Calculated properties

Crystal; Theory; Remark; Result
Al diffusion along the Σ7 (321)[-111] symmetric tilt grain boundary in fcc Cu; r2SCAN; this method missed its lab check; "energy of the substitutional Al above the most stable state of Al there 0.00 eV; energy of the pair of substitutional Al and a vacancy on Cu sites above the most stable state of Al there 0.32 eV; energy of the Al interstitial or interstitialcy above the most stable state of Al there 0.52 eV"
bulk diffusion of Al in Ir; r2SCAN; this method missed its lab check; "energy of the substitutional Al above the most stable state of Al there 0.00 eV; energy of the pair of substitutional Al and a vacancy on Ir sites above the most stable state of Al there 1.61 eV"